OH-bearing a-InGaZnO4 + 0.9 HCl(ads)/nm² in a rearranged geometry, 1.16 nm² cell / r2SCAN+rVV10 (remark: a rebuilt layer, which a real surface needn't reach; from a provisional projection; one patch of a glass that a learned potential made) / avg. ICOHP (In–O back bonds, intact), before modification, surface In binding 1 added Cl: -3.20 eV / bond-averaged ICOHP for intact back bonds from surface In with 1 added Cl to neighboring O, after modification: -3.12 eV